Simulation summary

* oxidation of the Si-Si bond in the silicon cluster model Si(SiH3)(OH)F-SiH3 by H2O2 in aqueous solution, 3 additional explicit water molecules, 1 M etchant, stepwise oxidation: LC-ωPBE-D3(BJ)/SMD//B3LYP-D4 (remark: this method missed its lab check; the change with temperature is unreliable) log10 of the per-bond transition state theory rate in s⁻¹ at 80 °C in 1 M etchant -5.5
* reaction IrF6(a) → IrF5(a) + F(a) on IrSi(011), Si termination, b < a < c axis convention: r²SCAN+rVV10//rev-vdW-DF2 (remark: this method puts whole depositions too far uphill) reaction energy with each species adsorbed separately -2.90 eV
* substitutional B at a lattice site 4.5 Å below the stepped Rh(211) surface, B shifts off the site during geometry optimization: rev-vdW-DF2 B height above the topmost atoms of the clean surface -5.45 Å, deviation of the boron atom from the regular lattice position 1.10 Å, B–Rh NN distance 2.06 Å, partial charge on B from Bader analysis 0.30 e, largest atomic displacement in the host lattice 0.05 Å
* hydrogenated amorphous silicon carbon nitride (SiCN:H) with 39 at.% H (model composition Si36N22C28H54), one NO molecule, static geometry at the minimum-energy site of one simulation cell, centre 2.64 Å from the closest atom of the guest-free glass, closest contact N···H = 2.39 Å: r²SCAN+rVV10 (remark: the glass is a bond-switching model; the search can miss sites where the gas takes an electron or reacts) highest harmonic vibrational wavenumber of the guest in the rigid glass 1950 cm^-1, rigid-host harmonic frequency ω of guest mode 2 (in descending order of frequency) 140 cm^-1, 3rd largest harmonic wavenumber of the guest species with the host immobilized 80 cm^-1, harmonic vibrational frequency of the guest's 4th highest mode with the glass atoms frozen 70 cm^-1, harmonic vibrational frequency of the guest's 5th highest mode with the glass atoms frozen 40 cm^-1, harmonic vibrational frequency of the guest's 6th highest mode with the glass atoms frozen 30 cm^-1
* Ag substituting for Al at the Σ5 (310)[001] symmetric tilt grain boundary in CsCl-type RuAl, substituting on the most compressed Al site, one solute atom per 0.84 nm²: r²SCAN (remark: not checked against measurements) E_seg vs. substitutional solute in bulk RuAl (E_seg < 0: segregation favored) 0.15 eV
* homogeneous gas reaction in which RuF5 and BH3 swap ligands to yield RuHF4 and BH2F: PBE0-D3(BJ)//ωB97X-D3(BJ) (remark: not checked against measurements) ΔH of reaction at 298 K -234.8 kJ mol⁻¹
* amorphous SiO2 with 4.1 OH per nm², reaction O-H* + Hf(OiPr)4 → O-Hf(OiPr)3* + iPrOH (Hf(OiPr)4 = tetraisopropoxohafnium) at a full inhibitor layer of acetic acid (bound by AcOH + OH* → C2H3O2* + H2O; 3.4 per nm²), less one molecule per cell,, 1.45 nm² cell, gas at 10 Pa: transition-state theory on ωB97M-V//r²SCAN+rVV10 (remark: not checked against measurements; an unconfirmed saddle; one patch of a glass that a learned potential made; the slab has a lower form; with estimated vibrations) Arrhenius activation energy of the reaction from the adsorbed state at 250 °C 0.82 eV, log10(k/s⁻¹) from the adsorbed state at 250 °C 5.2, log10 of the backward rate constant (s⁻¹) at 250 °C 5.4, log10 of the fraction of impinging molecules that react at 250 °C 0.0
* the reaction CH3C(CH2)CH2* → tmm* + H* on Si-terminated tetragonal WSi2(112), tmm: trimethylenemethane: optB88-vdW//rev-vdW-DF2 (remark: not checked against measurements) reaction energy with each species adsorbed separately -0.27 eV
* wurtzite BeO, Cu_i: HSE (remark: a lower state may be missing; the carriers may be the host's own; a further charge may be stable; this method missed its lab check) lowest stable defect charge state -1 e
* the reaction AlBr2Cl* → AlBr2* + Cl* on Al-terminated γ-TiAl(110): optB88-vdW//rev-vdW-DF2 (remark: the same calculation in rev-vdW-DF2 missed its lab check) ETS − EIS, with the adsorbed reactant as initial state 0.17 eV, apparent activation energy relative to the gas-phase reactant -1.90 eV
* low-density amorphous InGaZnO4 (5.24 g/cm³), O atom (bonded to 1 In, 1 Ga and 1 Zn; to 2 In, 1 Ga and 1 Zn without the defect; 3.16 Å from the defect) at interstitial H (charge -1; as H on metal; nearest metals Ga at 1.6 Å, In at 2.0 Å, Ga at 2.9 Å, Ga at 3.1 Å and Ga at 3.1 Å): HSE06 on r²SCAN geometries (remark: such values missed their lab check; a learned potential made the glass; usually not the lowest form at this charge) ¹⁷O QCC (C_Q) 3.41 MHz
* gaseous RuOF4, name: tetrafluorooxoruthenium: CCSD(T)//ωB97X-D3(BJ) (remark: not checked against measurements; a large triples correction; a ground state's spin is unsure) vertical detachment energy of the anion 4.74 eV